Calculated properties

β-Si3N4(0001) with mixed OH/NH termination (6.0 and 6.0 groups per nm², respectively), reaction O-[C3H9Si]* + MoCl5 → O-MoCl4* + [C3H9Si]Cl at a full inhibitor layer of (dimethylamino)trimethylsilane (bound by SiMe3(NMe2) + H* → SiC3H9* + C2H7N; 2.0 per nm²), 10 Pa gas pressure, 1.50 nm² cell | transition-state theory on r2SCAN+rVV10 (remark: not checked against measurements; from a constrained structure, not a true saddle; the slab has a lower form; with estimated vibrations) | log10 of the attempt frequency for reaction from the adsorbed state in s⁻¹ at 400 °C 12.2 | log10[k(400 °C)/s⁻¹] for the adsorbed precursor state reacting -3.4
amorphous SiO2 with 4.1 OH per nm², reaction [C2H2N3]* + MoCl5 → Cl* + [C2H2N3]MoCl4 at a full inhibitor layer of 1,2,4-triazole (bound by triazole + OH* → C2H2N3* + H2O; 3.4 per nm²), less one molecule per cell,, 1.45 nm² cell, gas at 10 Pa | transition-state theory on r2SCAN+rVV10 (remark: not checked against measurements; a higher saddle may lie on the way; an unconfirmed saddle; one patch of a glass that a learned potential made; the slab has a lower form; with estimated vibrations) | log10 of the attempt frequency for reaction from the adsorbed state in s⁻¹ at 400 °C 13.2
bare Ru(0001), reaction [C2H5S]* + HfCp(NMe2)3 → NMe2* + [C2H5S]Hf(C5H5)(NMe2)2 (HfCp(NMe2)3 = (cyclopentadienyl)tris(dimethylamido)hafnium) at a full inhibitor layer of diethyl sulfide (bound by Et2S → C2H5S* + C2H5*; 2.5 per nm²), 1.57 nm² cell, gas at 10 Pa | transition-state theory on r2SCAN+rVV10 (remark: not checked against measurements; with estimated vibrations) | log10 of the attempt frequency for reaction from the adsorbed state in s⁻¹ at 250 °C 8.4 | log10[k(250 °C)/s⁻¹] for the adsorbed precursor state reacting -18.9
amorphous Al2O3 with 7.2 OH/nm², reaction Mo(CO)6 → Mo(CO)5* + CO at a full inhibitor layer of pivalic acid (bound by tBuCOOH + OH* → C5H9O2* + H2O; 3.6 per nm²), less one molecule per cell,, 10 Pa gas pressure, 1.11 nm² cell | transition-state theory on r2SCAN+rVV10 (remark: not checked against measurements; one patch of a glass that a learned potential made; the slab has a lower form; with estimated vibrations) | log10 of the attempt frequency for reaction from the adsorbed state in s⁻¹ at 250 °C 12.3 | log10[k(250 °C)/s⁻¹] for the adsorbed precursor state reacting -7.0
bare tungsten(110), reaction HfCp2Me2 → Hf(C5H5)2Me* + Me* (HfCp2Me2 = bis(cyclopentadienyl)dimethylhafnium) at a full inhibitor layer of bis(dimethylamino)dimethylsilane (bound by SiMe2(NMe2)2 → SiC4H12N* + C2H6N*; 1.3 per nm²), 10 Pa gas pressure, 1.48 nm² cell | transition-state theory on r2SCAN+rVV10 (remark: not checked against measurements; an unconfirmed saddle; the inhibitors move aside, over an unknown barrier; with estimated vibrations) | log10 of the attempt frequency for reaction from the adsorbed state in s⁻¹ at 250 °C 10.0 | log10[k(250 °C)/s⁻¹] for the adsorbed precursor state reacting -9.2
O-terminated TiN(111) with 1 ML O on the sites of the next N layer and H on 1/3 of the O atoms, reaction O-H* + MoOF4 → O-MoF4(OH)*, 10 Pa gas pressure, 0.93 nm² cell | transition-state theory on r2SCAN+rVV10 (remark: this method missed its lab check on sticking probabilities; crowded by its periodic images; the adsorbed molecule is an ion) | log10 of the attempt frequency for reaction from the adsorbed state in s⁻¹ at 250 °C 12.5 | log10[k(250 °C)/s⁻¹] for the adsorbed precursor state reacting 9.6
bare copper(111), reaction [C5H9O2]* + Hf(NMe2)4 → NMe2* + [C5H9O2]Hf(NMe2)3* (Hf(NMe2)4 = tetrakis(dimethylamido)hafnium) at a full inhibitor layer of pivalic acid (bound by tBuCOOH → C5H9O2* + ½ H2; 3.4 per nm²), less one molecule per cell,, 10 Pa gas pressure, 1.48 nm² cell | transition-state theory on r2SCAN+rVV10 (remark: not checked against measurements; an unconfirmed saddle; with estimated vibrations) | log10 of the attempt frequency for reaction from the adsorbed state in s⁻¹ at 250 °C 13.1 | log10[k(250 °C)/s⁻¹] for the adsorbed precursor state reacting -2.7
amorphous HfO2 with 6.7 OH/nm², reaction O-[C8H11O2Si]* + Hf(NMe2)4 → O-Hf(NMe2)3* + [C8H11O2Si]NMe2* (Hf(NMe2)4 = tetrakis(dimethylamido)hafnium) at a full inhibitor layer of trimethoxy(phenyl)silane (bound by SiPh(OMe)3 + H* → SiC8H11O2* + CH4O; 2.5 per nm²), 10 Pa gas pressure, 1.19 nm² cell | transition-state theory on r2SCAN+rVV10 (remark: not checked against measurements; from a constrained structure, not a true saddle; one patch of a glass that a learned potential made; with estimated vibrations) | log10 of the attempt frequency for reaction from the adsorbed state in s⁻¹ at 250 °C 7.5 | log10[k(250 °C)/s⁻¹] for the adsorbed precursor state reacting -35.2
bare Mo(110), reaction SiH2(NEt2)2 → C8H21N2Si* + H* (by C-H scission; SiH2(NEt2)2 = bis(diethylamino)silane), 1.12 nm² cell, gas at 10 Pa | transition-state theory on r2SCAN+rVV10 (remark: this method missed its lab check on sticking probabilities; crowded by its periodic images; with estimated vibrations) | log10 of the attempt frequency for reaction from the adsorbed state in s⁻¹ at 250 °C 13.3 | log10[k(250 °C)/s⁻¹] for the adsorbed precursor state reacting 7.4